{"compound": "cubic lanthana", "system": "Pb_La defect, site 8a, first coordination shell 6 × O, average site–O distance 2.45 Å", "method": "hybrid DFT (HSE06)", "remark": "spin-orbit coupling matters here, and is left out; r2SCAN misplaces the host's 4f levels; a charge may not be stable; the host's gap may be too narrow; this method missed its lab check", "charge-state transition level (-/2-) referenced to the VBM [eV]": 4.54, "charge-state transition level (-/2-) under the CBM [eV]": 0.40, "charge-state transition level (2-/3-) referenced to the VBM [eV]": 4.60, "charge-state transition level (2-/3-) under the CBM [eV]": 0.34}
{"compound": "polar orthorhombic (Pca21) HfO2 with Mg on 6.25% of the cation sites and Nb on 12.5% of the cation sites", "system": "stress-free, one quasi-random Hf26Nb4Mg2O64 cell", "method": "r²SCAN+rVV10", "crystal volume per cation-sublattice site [Å^3]": 32.75, "mean polar displacement of the anions from their fluorite sites [angstrom]": 0.278}
{"compound": "the aqueous cleavage of the Al-N bond of Al(OH)2(H2O)-NHAl(OH)2(H2O) (a cluster model of AlN) by oxalic acid", "system": "3 further explicit waters, etchant at 1 mol/L, a path on which the metal first binds the new group", "method": "LC-ωPBE-D3(BJ)/SMD//B3LYP-D4", "remark": "this method missed its lab check; no saddle was found, so a constrained structure stands in for it; includes the metal's uptake of water; the metal may hold too few waters; forms with a further bridge, which can be much lower, were left out", "relative free energy of TS2 at 25 °C (Al-O bond formation, separated reactants taken as zero) [kJ mol⁻¹]": -28.4}
{"compound": "HfZrO4 (HZO)", "space_group": "Pc, monoclinic", "system": "Ta_Hf-Al_Zr pair, polar orthorhombic phase, Hf and Zr in alternate (001) planes, charge +1, spin 1/2, about C1 symmetry, nucleus: O with 1 Ta at 2.04 Å and 2 Zr at 2.04 to 2.33 Å, 2.67 Å from the atom with the most spin", "method": "hybrid DFT (HSE06)", "remark": "a lower, rearranged state exists", "¹⁷O isotropic hyperfine coupling constant [MHz]": -9.26, "A_dip(¹⁷O) (A∥ = A_iso + 2A_dip) [MHz]": -8.66, "¹⁷O nuclear quadrupole coupling e²Qq/h [MHz]": 2.33, "EFG asymmetry parameter η": 0.64, "integrated spin magnetization in the atom's Voronoi volume [electrons]": 0.048, "PAW-sphere s spin population of the atom [electrons]": 0.001}